AgHg2BSe4 (#82)
functional: QSGW
minimum vertical gap E_g,dir in qsGW: 0.96 eV